Compound  Symmetry  Method  Result
Zr2PdAl6  P-3m1  DFT (r2SCAN)  absorptive part ε2 of the interband dielectric function averaged from 800 to 2500 nm 43
Zn6Cu6Mg  Immm, no. 71  DFT (r2SCAN)  absorptive part of the interband relative permittivity at 0.5 eV 64; absorptive part of the interband relative permittivity at 0.75 eV 42; absorptive part of the interband relative permittivity at 1 eV 46; absorptive part of the interband relative permittivity at 1.25 eV 37; absorptive part of the interband relative permittivity at 1.5 eV 33; absorptive part of the interband relative permittivity at 2 eV 22
V2Ba3O3S4  P63, no. 173  DFT (r2SCAN)  G 19.7 GPa; Young's modulus (Y) 52.2 GPa; Poisson's ratio ν 0.32; volumetric mass density 4.27 g/cm³; inverse volume compressibility 49.3 GPa; AU 0.40
Ba6PS2At3  C2/m, no. 12  r2SCAN+rVV10  Ba 5d projected DOS at the Fermi level (states/eV per Ba atom) 0.83; P 3p projected DOS at the Fermi level (states/eV per P atom) 0.038; S 3p projected DOS at the Fermi level (states/eV per S atom) 0.022; At 6p projected DOS at the Fermi level (states/eV per At atom) 0.034